Simulation summary

Calculations on the gas-phase dissociative electron attachment e⁻ + BMe(OMe) → B(OMe) + CH3⁻ with PBE0-D3(BJ)//ωB97X-D3(BJ) (remark: not checked against measurements) yield a thermochemical reaction threshold ΔE(0 K) of 2.69 eV.

With LC-ωPBE-D3(BJ)/SMD//B3LYP-D4 with no outer waters, we obtain for the aqueous conversion of [MoO2(C2H3O2)(OH)(H2O)2] (distorted octahedral, singlet, ligand bound by 1 carboxyl O) to [MoO2(C2H3O2)(OH)] (trigonal bipyramidal, singlet, ligand bound by 2 carboxyl O) (balanced by liquid water; ligand, in any protonation state: acetate) (remark: not checked against measurements) a standard Gibbs energy change at 25 °C of -7.8 kJ mol⁻¹.

With transition-state theory on rev-vdW-DF2//r2SCAN+rVV10 (no better than guessing on published processes), we obtain for the initial uptake of tricarbonyl(trimethylenemethane)ruthenium after the inhibitor aniline (100 Pa; a layer with a one-molecule gap in each cell wherever it stays) on bare TiSi2(001) (C54 phase) vs OH-terminated amorphous SiO2 (4.1 groups/nm²) (precursor at 10 Pa) (remark: this method missed its lab check on sticking probabilities; first steps on ideal surfaces, not a film's selectivity; one patch of a glass that a learned potential made; the limits are for a further step that takes 1 s or no time; the reference surface relaxed to a lower form; the slab has a lower form; this approach missed its lab check on selectivity; uptake on TiSi2(001) is rough) a lower bound of log10 of the TiSi2(001)-to-SiO2 uptake-rate ratio at 150 °C of -17.3, a lower bound of log10 of the TiSi2(001)-to-SiO2 uptake-rate ratio at 250 °C of -16.8, a lower bound of log10 of the TiSi2(001)-to-SiO2 uptake-rate ratio at 350 °C of -16.3, an upper limit of the base-10 logarithm of the uptake rate on TiSi2(001) relative to SiO2 at 150 °C of -7.8, an upper limit of the base-10 logarithm of the uptake rate on TiSi2(001) relative to SiO2 at 250 °C of -4.3 and an upper limit of the base-10 logarithm of the uptake rate on TiSi2(001) relative to SiO2 at 350 °C of -1.6.

With HSE06, we obtain for a Ga vacancy near the interface of Al2O3 on GaN(0001) (3.4 Å into the GaN from interface 1, the Ga face, (0001), of GaN against Al2O3, at a site bonded to 4 N) (remark: one site in one model; the defect moves or rebonds away from this site; includes a wider rearrangement of the stack; not converged with the cell's size; this method missed its lab check) an effective correlation energy U (negative for negative-U behavior), charge state +3 of 0.98 eV, an effective correlation energy U (negative for negative-U behavior), charge state +2 of 1.68 eV and an effective correlation energy U (negative for negative-U behavior), charge state +1 of -1.66 eV.

Calculations on the reaction Ta(NtBu)(NMe2)3 → Ta(NMe2)3* + NtBu* (Ta(NtBu)(NMe2)3 = (tert-butylimido)tris(dimethylamido)tantalum) on pristine Ru(0001) (1.01 nm² cell) with r2SCAN+rVV10 (remark: crowded by its periodic images) yield a d_TS(Ta–N) of the bond cleaved in the reaction of 2.64 Å and a lower bound on the saddle-point imaginary frequency of 158 1/cm.

Calculations on an In atom (neighbours O at 2.06, 2.23, 2.23, 2.25, 2.26 and 2.38 Å; nearest metal Zn at 3.00 Å; 2.68 Å from the defect) at interstitial H (charge 0; as H on metal; nearest metals Zn at 1.7 Å, Zn at 1.8 Å, In at 2.3 Å, In at 2.7 Å and Zn at 3.5 Å) in amorphous In-Zn oxide (In:Zn = 1:2) with HSE06 on r2SCAN geometries (remark: a learned potential made the glass; this form is never the stable one in HSE06) yield a N_s↑ − N_s↓ in the atom's PAW sphere of -0.002 electrons, an α minus β p-electron population in the atom's PAW sphere of -0.002 electrons and a d-orbital spin population in the atom's PAW sphere of -0.001 electrons.

With r2SCAN with semicore states, we obtain for an O atom (bonded to 2 Ga and 1 Zn at 1.86 to 1.94 Å) in amorphous InGaZnO4 with a low mass density of 5.53 g cm⁻³ (defect-free, quenched sample 5) (remark: such values missed their lab check; a learned potential made the glass) a C_Q(¹⁷O) of 5.75 MHz.

Calculations on AlN in P6_3mc, #186 (wurtzite structure, in uniaxial strain normal to (0001), lateral lattice held) with r2SCAN (remark: on a k-mesh that may miss the band edges) yield a calculated E_g at 0% strain in tension of 4.93 eV, a calculated E_g at 1.2% strain in tension of 4.88 eV, a calculated E_g at 3% strain in tension of 4.76 eV, a calculated E_g at 6% strain in tension of 4.34 eV, a calculated E_g at 9% strain in tension of 3.91 eV and a calculated E_g at 12% strain in tension of 3.50 eV.

Calculations on a Ga atom (bonded to 4 O at 1.82 to 1.87 Å) in amorphous Ga-Zn oxide (Ga:Zn = 5:1) (defect-free, quenched sample 2) with HSE06 on r2SCAN geometries (remark: such values missed their lab check; a learned potential made the glass) yield a ⁷¹Ga NMR quadrupolar coupling parameter C_Q of 21.0 MHz.

Calculations on a vanadium interstitial in Si (charge +2, 3 unpaired electrons, no free-carrier scattering, 1e20 defects/cm³, 300 K, relaxation-time approximation) with PBEsol (partly with r2SCAN force constants) + T-matrix and Boltzmann transport (remark: the same calculation in r2SCAN missed its lab check on dopants that give free carriers; leaves out scattering by the defect's spin or reorientation) yield a frequency below which phonons carry 50% of the heat of 1.7 THz and a mean free path below which phonons carry 50% of the heat of 1200 nm.

With HSE06, we obtain for Mn on Hf's site in monoclinic HfO2 in P21/c (charge -2, spin 5/2, about C1 symmetry, nucleus: O with 2 Hf at 1.98 to 2.05 Å and 1 Mn at 2.11 Å, 2.11 Å from the atom with the most spin) a Fermi contact hyperfine coupling a_iso of ¹⁷O of -7.56 MHz, an anisotropic ¹⁷O hyperfine coupling constant b (A∥ = a + 2b) of -1.03 MHz, a spin density integrated over the atom's Voronoi cell of 0.049 electrons, a N_s↑ − N_s↓ in the atom's PAW sphere of 0.004 electrons and a net p-electron spin within the atom's projector augmented-wave sphere of 0.019 electrons.

Calculations on bis(ethylcyclopentadienyl)ruthenium adsorbed on a full inhibitor layer of 1-hexyne (bound by BuCCH → C6H9* + ½ H2; 6.1 per nm²), less one molecule per cell, on pristine Cu(111) (1.48 nm² cell, gas at 10 Pa) with transition-state theory on r2SCAN+rVV10 (remark: not checked against measurements; with estimated vibrations) yield a common logarithm of the fraction of sites occupied by the intact molecule at equilibrium at 250 °C, disregarding reactions of -8.1.

With B2GP-PLYP-D3(BJ)//ωB97X-D3(BJ), we obtain for the gas-phase dissociation AlMe2I → AlMeI + CH3 (remark: not checked against measurements) a BDE at 0 K of 3.40 eV.

With scalar-relativistic r2SCAN, we obtain for an isolated pair of neutral Li and Ti atoms (lowest electronic state found, spin-unrestricted) a difference between the numbers of majority- and minority-spin electrons at 1.3 Å of 3, a difference between the numbers of majority- and minority-spin electrons at 1.4 Å of 3, a difference between the numbers of majority- and minority-spin electrons at 1.5 Å of 3, a difference between the numbers of majority- and minority-spin electrons at 1.6 Å of 3, a difference between the numbers of majority- and minority-spin electrons at 1.8 Å of 3 and a difference between the numbers of majority- and minority-spin electrons at 2 Å of 3.

With r2SCAN, we obtain for Mo at an Ta site in a-Ru50Ta50 (mean over sites) (remark: not checked against measurements; a learned potential made the glass; only 2 sites gave a value) a site-substitution energy against elemental bulk Mo and Ta of 0.54 eV.

Calculations on the reaction Mo(CO)6 → Mo(CO)5* + CO* at a full inhibitor layer of 1,3-dimethylimidazol-2-ylidene (bound by IMe → C5H7N2* + ½ H2; 2.6 per nm²), less one molecule per cell, on bare Mo(110) (1.54 nm² cell) with optB88-vdW//r2SCAN+rVV10 (remark: not checked against measurements) yield a ΔE_rxn (separated reactants → adsorbed products) of -4.34 eV.

With RPBE on rescaled r2SCAN geometries, we obtain for H at a vacancy trap on the W sublattice of WC in P-6m2, #187 (H next to 1 C, including the vacancy's formation, H taken from H2 gas, removed W referred to the pure element) (remark: not checked against measurements) a dissolution energy neglecting zero-point vibrations of 5.92 eV and a zero-point-corrected dissolution energy (zero-point term from r²SCAN) of 6.04 eV.

Calculations on CH3C(O)CHC(CH2)O detachment on Ni/Si-terminated NiSi(111) (Ni(CH3C(O)CHC(CH2)O)(acac) → Ni(acac) + CH3C(O)CHC(CH2)O, all species adsorbed) (acac: acetylacetonate) with harmonic transition-state theory on optB88-vdW//rev-vdW-DF2 (remark: the same calculation in rev-vdW-DF2 missed its lab check on barriers; the surface itself rearranges; close to its periodic image, so may depend on the cell's size; the barrier may be too low, as DFT didn't follow the whole path) yield a log10 of the backward rate constant in site⁻¹ s⁻¹ at 300 °C and unit coverages of 0.0.

With PBEsol, we obtain for LaIrIn2 in Cmcm, #63 (r2SCAN structure, axes a < c < b) a ρ₀λ product along a (constant mean free path approximation) of 19.1 ×10⁻¹⁶ Ω m², a (ρ₀λ)_b, constant mean free path of 20.4 ×10⁻¹⁶ Ω m², a ρ₀λ product along c (constant mean free path approximation) of 15.8 ×10⁻¹⁶ Ω m² and a resistivity-mean free path product ρλ in the constant-λ approximation (from the orientationally averaged conductivity) of 18.2 ×10⁻¹⁶ Ω m².

Calculations on P21/c ZrO2 co-doped with 6.25% Gd and 6.25% Sc on the cation sublattice, charge-compensated by vacancies on 3.12% of O sites (stress-free, one quasi-random Zr28Gd2Sc2O62 cell) with r2SCAN+rVV10 (remark: not checked against measurements) yield an average ion-clamped dielectric constant ε_∞ of 4.75.

With rev-vdW-DF2//r2SCAN+rVV10, we obtain for the reaction [C2HN3]H* + RuO4 → [C2HN3]ORuO2(OH)* at a full inhibitor layer of 1,2,4-triazole (bound by triazole + NH2* → C2H2N3* + NH3; 3.4 per nm²) on amorphous Si3N4, surface groups: 4.3 NH2/nm² + 4.3 NH/nm² (1.16 nm² cell) (remark: not checked against measurements; its edge-sharing tetrahedra may be unusually reactive; one patch of a glass that a learned potential made; the slab has a lower form) an E_TS relative to the separated reactants of 0.68 eV, a transition-state energy relative to the adsorbed state of 1.16 eV and a ΔE_rxn (separated reactants → adsorbed products) of -1.30 eV.

Calculations on the reaction Al(acac)* + 2 F* → Al vacancy + AlF2(acac)(g) at a top Al atom (originally bonded to 3 F and 3 O) on surface-fluorinated α-Al2O3(0001), 10.2 F nm⁻² (in a rebuilt form of the surface, 1.37 nm² cell) with rev-vdW-DF2//r2SCAN+rVV10 (remark: not checked against measurements; the starting site has a lower form; the surface has many rebuilt forms, and lower ones may exist) yield an energy to desorb the etch product of 4.45 eV.

With rev-vdW-DF2, we obtain for the band of the symmetric C-H stretch of CH3 bonded to Si (3 modes per cell) at the reacting site after the step Si-H* + SiMe3(NMe2) → Si-SiMe3* + HNMe2 on Si0.5Ge0.5(100)-(2×1), with one H on each dimer atom (1.2 nm² cell) (remark: one random arrangement of the alloy; the product may have lower forms) a d_avg of the bonds involved in the stretching mode of 1.103 Å.

With transition-state theory on rev-vdW-DF2//r2SCAN+rVV10, we obtain for the etch step (*O)3SiH + HCl(g) → (*O)3SiCl + H2(g) (HCl replacing H) on α-cristobalite SiO2(101) with 4.9 single silanols per nm² (1.63 nm² cell) (remark: r2SCAN+rVV10 missed its lab check on barriers) a base-10 logarithm of the reaction rate in s⁻¹ per unoccupied site, starting from the gaseous reactant at 1 Torr and 25 °C of -19.2, a base-10 logarithm of the reaction rate in s⁻¹ per unoccupied site, starting from the gaseous reactant at 1 Torr and 250 °C of -9.8, a base-10 logarithm of the reaction rate in s⁻¹ per unoccupied site, starting from the gaseous reactant at 1 Torr and 600 °C of -4.8, a log10 of the rate constant in s⁻¹ for reaction from the adsorbed state at 25 °C of -16.7, a log10 of the rate constant in s⁻¹ for reaction from the adsorbed state at 250 °C of -4.3 and a log10 of the rate constant in s⁻¹ for reaction from the adsorbed state at 600 °C of 2.4.

Calculations on the hcp Ru(0001) / MnP-type NiSi(010) junction (listed from the bottom up, matched at 13:3 surface cells, strained by up to 2.8%, each crystal's close-packed rows turned from the last one's by 3°) with PBEsol (remark: the same calculation in r2SCAN missed its lab check; an idealized interface; a lower structure may exist) yield a work of adhesion between bottom Ru and top NiSi of 4.57 J/m2.

With PBE0-D3(BJ), we obtain for the gas-phase reaction Rh(allyl)3 → Rh(allyl)2 + allyl (remark: not checked against measurements) a reaction enthalpy for bond cleavage at 298 K of 195.9 kJ mol⁻¹ and an entropy change of the reaction at 298 K and 1 bar of 192 J/(mol K).

With PBEsol, we obtain for the Nb_Ga defect in GaN (charge +2) (remark: from a small supercell, whose images affect the defect strongly) a minimum principal value of the onsite force-constant tensor Φ_ii of the niobium atom of 30.9 eV/Å², a middle eigenvalue of the on-site force-constant matrix of Nb of 34.9 eV/Å² and an on-site force constant of Nb along the stiffest direction of 34.9 eV/Å².

With HSE06, we obtain for interstitial H near the interface of HfO2/SiO2 on Si(110) (1.7 Å into the amorphous SiO2 from interface 4, the lower (110) face of Si against SiO2, bonded to 1 O at charge +1, bonded to 2 Hf at charge -1) (remark: one site in one model; one charge is only metastable; the H stays a proton, with its electrons on the stack's own atoms; a charge may be bound only by the small cell; this method missed its lab check) a +1/0 trap level above the silicon valence band edge of 1.51 eV, a trap level depth E_c − E_t for the +1/0 transition, relative to E_c of silicon of -0.38 eV, a trap energy E_T − E_V for the +1/0 transition, with respect to the a-HfO2 valence band of 4.10 eV, a (+1/0) charge transition level below the CBM of amorphous HfO2 of 1.46 eV, a trap energy E_T − E_V for the +1/0 transition, with respect to the a-SiO2 valence band of 4.99 eV and a (+1/0) charge transition level below the CBM of amorphous SiO2 of 2.48 eV.

Calculations on the aqueous cleavage of the Si-N bond of Si(NH2)3-NHSiH3 (a cluster model of silicon nitride) by water (3 further explicit waters, in pure water, associative path) with ωB97M-V/SMD//B3LYP-D4 (remark: this method missed its lab check) yield a ΔE_elec of the adduct intermediate Int3 vs. separated reactants of -43.4 kJ mol⁻¹, a TS4 electronic energy relative to infinitely separated reactants (Si-N bond scission) of -29.6 kJ mol⁻¹ and an electronic energy of the post-reactive complex measured from the reactants at infinite separation of -94.3 kJ mol⁻¹.

With LAK, we obtain for a stack of amorphous Al2O3 between TaN(001) electrodes with 4.8 more O per nm² (remark: one small model of the interface) an interfacial electron transfer into the electrode per unit area (Bader charge analysis) of -5.55 per nm².

With RPBE on r2SCAN+rVV10 geometries, we obtain for Sb adatom on free-standing 1L 1H-WSe2 with a V_W + 3V_Se defect complex of adjacent sites, cut from the upper face (remark: not checked against measurements; leaving the opening costs more) an E_a for penetration of the sheet from above, from the landing site of 1.01 eV and a penetration barrier from below, relative to the landing site of 0.98 eV.

Calculations on the Li_Mg defect in MgO (charge -1, no free-carrier scattering, 1e20 defects/cm³) with HSE06 (partly with r2SCAN force constants) + T-matrix and Boltzmann transport (remark: the same calculation in r2SCAN missed its lab check on dopants that give free carriers; the defect's scattering is probably a little low) yield a phonon thermal conductivity k_ph at room temperature for a Casimir length of 20 nm of 18.3 W/mK, a phonon thermal conductivity k_ph at room temperature for a Casimir length of 100 nm of 30.0 W/mK and a phonon thermal conductivity k_ph at room temperature for a Casimir length of 1000 nm of 41.1 W/mK.